Simulation summary

Crystal	System	Functional	Remark	Net s spin on the atom (in its PAW sphere) [electrons]	Net p spin on the atom (in its PAW sphere) [electrons]
low-density non-crystalline InGaZnO₄ (mass density 5.24 g/cm³)	O atom (neighbours Zn at 2.05 Å (which has 4 O), Zn at 2.07 Å (3 O), In at 2.11 Å (5 O), In at 2.18 Å (6 O); 2.71 Å from the defect) at an O vacancy holding two H (charge +1; as two H on metals; the missing O was bonded to 2 Ga and 2 Zn; nearest metals Ga at 1.8 Å, Zn at 2.1 Å, Ga at 2.7 Å, Zn at 3.0 Å and Zn at 3.6 Å)	r2SCAN	a learned potential made the glass; the structure isn't a minimum in HSE06; this form is never the stable one in HSE06	0.002	0.061